Simulation summary

[r²SCAN] amorphous InGaZnO4 of low density (5.24 g/cm³), O atom (neighbours Zn at 1.92 Å (which has 3 O), Zn at 2.07 Å (5 O), In at 2.15 Å (5 O), In at 2.18 Å (4 O); 2.98 Å from the defect) at interstitial H (charge -1; as H on metal; nearest metals In at 1.7 Å, Ga at 3.1 Å, Ga at 3.5 Å, Zn at 3.7 Å and Ga at 3.7 Å) (remark: not checked against measurements; a learned potential made the glass; usually not the lowest form at this charge; without the cell's charged background, about 0.2 eV higher per unit of positive charge; with the core hole its sign may differ): initial-state O 1s binding-energy shift (relative to its element's mean in the defect-free film) = 0.49 eV, initial-state O 1s binding-energy shift (relative to the same atom without the defect) = -0.45 eV